Computed values

* ordered Hf0.5Zr0.5O2 (Pban, #50): SevenNet-l3i5 (machine-learned potential) total energy with respect to the P-4m2-ordered phase -2.794 meV per atom